## CH3OH* + Br* -> CH3O* + HBr* on W (110)
r2SCAN+rVV10//rev-vdW-DF2 results
remark: the same calculation in rev-vdW-DF2 missed its lab check
barrier height from the separately adsorbed reactants: 1.44 eV

## GaN (gallium(III) nitride) (P63mc), Co replacing Ga at an edge-type threading dislocation with an a-type Burgers vector, Burgers vector 1/3⟨11-20⟩, line along [0001], glide plane (1-100), core structure: 8 ring, one defect per 10.4 Å of line
dielectric-dependent r2SCAN hybrid on r2SCAN geometries results
remark: the same calculation in r2SCAN missed its lab check in Si; the clean core has a lower form, which was corrected for
dislocation binding energy of the defect with charge -1, positive if attractive: 0.95 eV

## uncovered (100) face of copper, surface Cu atom (bonded to 8 Cu, and to C of the adsorbate; 0.1 Å above the adsorbate-free surface's top heavy atom) beside intact adsorbed acetylacetone (enol), at a coverage of 0.99/nm²
r2SCAN+rVV10 results
smallest bonded Cu–Cu distance: 2.51 Å
upper end of the Cu–Cu bond-length range: 2.58 Å
d(Cu–C_ads): 2.06 Å

## reaction Ni(iPr-dad)2* → Ni(iPr-dad)* + iPr-dad* on Ni/Si-terminated NiSi(111) precovered with 2.6 H per nm², 1.54 nm² cell, iPr-dad: 1,4-diisopropyl-1,4-diazabutadiene
r2SCAN+rVV10//rev-vdW-DF2 results
remark: the same calculation in rev-vdW-DF2 missed its lab check on clean surfaces' barriers; the layer rearranges into a higher form than its reference, and a lower one may exist; the clean surface's value is doubtful; DFT didn't follow the whole path; the saddle is mainly another motion than the bond's breaking; it binds differently on the clean surface
change in apparent activation energy relative to the clean surface, both measured from the gas phase: 1.21 eV

## TiSi (titanium monosilicide) (Pnma), freestanding 1.75-nm-thick (001)-oriented thin film, 28 atomic layers, both surfaces Si/Ti-terminated and cleaved 1.13 Å above the next Si/Ti layer
PBEsol on rescaled r2SCAN geometries results
remark: this method missed its lab check on elements' work functions
WF: 3.97 eV

## gaseous SbCl3(OH2), name: aquatrichloroantimony
binary-encounter-Bethe (BEB) theory on G0W0 levels//ωB97X-D3(BJ) results
remark: not checked against measurements
total electron-impact ionization cross section at 100 eV: 16.3 Å²
total electron-impact ionization cross section at 200 eV: 12.6 Å²
total electron-impact ionization cross section at 500 eV: 7.21 Å²
total electron-impact ionization cross section at 1000 eV: 4.32 Å²

## bare RuAl(110), surface Al atom (bonded to 6 Ru and 3 Al, and to Ru of the adsorbate; 0.1 Å below the adsorbate-free surface's top heavy atom; one of 2 alike) beside intact adsorbed (2,4-dimethylpentadienyl)(ethylcyclopentadienyl)ruthenium, coverage 1.00 per nm²
RPBE ΔSCF on r2SCAN+rVV10 geometries results
remark: its lab check passed, but had no case like this; partly dissociated, with a bond stretched by over 18%
E_B(Al 2p3/2) − E_B(substrate Al 2p3/2): 0.12 eV

## oxygen-vacancy–nitrogen complex near the amorphous SiO2/amorphous InGaZnO4 interface (model no. 2), distance from interface 1 into the amorphous InGaZnO4: 1.2 Å
TASK results
remark: one site in one model; shallow levels aren't counted; the defect moves or rebonds away from this site; includes a wider rearrangement of the stack; a more oxidized form may be more stable; its depth differs with its charge
preferred charge state for a Fermi level at the valence band top of amorphous InGaZnO4: 5 e

## beta-trisilicon tetranitride (P63/m), silver incorporated on the silicon sublattice, charge 0, spin 3/2, about Cs symmetry, nucleus: N with 2 Si at 1.73 Å and 1 Ag at 1.97 Å, with the most spin
r2SCAN on HSE06 geometries results
remark: in a test radical the isotropic part was over 25% off the all-electron value
a_iso(¹⁴N): 20.8 MHz
¹⁴N anisotropic hyperfine constant b (A∥ = a + 2b): -6.25 MHz

## am-In2O3, In atom (bonded to 5 O; 2.94 Å from the defect) at interstitial H (charge -1; as a hydroxyl; nearest metals In at 2.6 Å, In at 2.7 Å, In at 2.9 Å, In at 3.2 Å and In at 3.2 Å)
DFT (r2SCAN) results
remark: not checked against measurements; a learned potential made the glass; metals trap two of the electrons, and in HSE06 such forms are almost never as stable as charge +1; includes a lasting rearrangement of the glass; without the cell's charged background, about 0.2 eV higher per unit of positive charge; with the core hole its sign may differ
In 1s XPS binding energy shift (initial-state approximation) referenced to the mean of all In sites in the defect-free film: -0.13 eV
initial-state In 1s core-level binding energy shift relative to the same atom in the defect-free structure: 0.29 eV

## an extra La atom in amorphous WSi2, relaxed from the largest voids, mean over sites
DFT (r2SCAN) results
remark: not checked against measurements; a learned potential made the glass
solution energy relative to bulk La: -0.32 eV

## amorphous Ga-Zn oxide (Ga:Zn = 1:2), O atom (bonded to 2 Ga and 1 Zn; 2.84 Å from the defect) at an O vacancy holding two H (charge 0; as two H on metals; the missing O was bonded to 1 Ga and 3 Zn; nearest metals Ga at 1.8 Å, Zn at 2.1 Å, Zn at 2.2 Å, Zn at 3.1 Å and Zn at 3.2 Å)
HSE06 on r2SCAN geometries results
remark: such values missed their lab check; a learned potential made the glass; includes a lasting rearrangement of the glass
C_Q (e²qQ/h) of ¹⁷O: 5.32 MHz

## nickel substituted for silicon at the (113) twin boundary in C54-structured TiSi2, 0.72 nm² of boundary area per solute atom, cell axes in order of increasing length a, b, c
DFT (PBEsol) results
remark: not checked against measurements; the fracture surfaces are metastable; may depend strongly on the coverage
Rice-Wang strengthening energy per solute atom (positive = strengthening, negative = embrittling), solute in its most stable site on either fracture surface: 0.65 eV

## monoclinic ZrO2 (P21/c), Ag on Zr's site, charge +2, spin 1/2, about C1 symmetry, nucleus: O with 1 Ag at 2.06 Å and 3 Zr at 2.19 to 2.38 Å, 2.72 Å from the atom with the most spin
hybrid DFT (HSE06) results
remark: a lower, rearranged state exists
oxygen-17 hyperfine interaction tensor eigenvalue closest to zero: 1.12 MHz
oxygen-17 hyperfine interaction tensor eigenvalue with the middle absolute value: -1.73 MHz
principal component of A(¹⁷O) with the largest absolute value: -17.2 MHz
core spin-polarisation contribution to A_iso(¹⁷O): 5.55 MHz

## substrate-free HfO2 film 6 cation layers thick, cut parallel to the (100) plane of the cubic Fm-3m crystal, H2O adsorbed on both faces, 1 per 25 Å² on each
r2SCAN on r2SCAN+rVV10 geometries results
remark: not checked against measurements; the film left that phase as it relaxed, and what it became depends on the search; sensitive to the arrangement of H
vacuum-level difference ΔE_vac between the two sides (absolute value): 0.00 eV

## clean InP(110) slab, S atom (bonded to 2 H, and to In of the surface) of intact adsorbed H2S, at a coverage of 0.68/nm²
r2SCAN ΔSCF on r2SCAN+rVV10 geometries results
remark: its lab check passed, but had no case like this
S 2p3/2 BE (vs. E_vac of the adsorbate-free surface, one-point calibration to experiment): 168.38 eV